Computed values

compound	case	functional	remark	log10 of the permeability coefficient in mol/(m·s·Pa) at infinite dilution and 25 °C, median over 5 simulation cells	log10 of the permeability coefficient in mol/(m·s·Pa) at infinite dilution and 200 °C, median over 5 simulation cells	log10 of the permeability coefficient in mol/(m·s·Pa) at infinite dilution and 400 °C, median over 5 simulation cells
low-k organosilicate glass (SiCOH) with a 2:3 CH3:Si ratio (Si27C18O45H54 supercell)	one N2 molecule	transition-state theory on rev-vdW-DF2 on r²SCAN+rVV10 geometries	not checked against measurements; the glass is a bond-switching model; uncertain by an order of magnitude or more; a real film may be far more permeable; in some cells the top is approximate, as no saddle converged, or the gas only turns or shifts at the saddle, or what the saddle joins is unconfirmed, or one of the path's saddles is unconfirmed, so the barrier may be too low	-19.4	-17.5	-16.4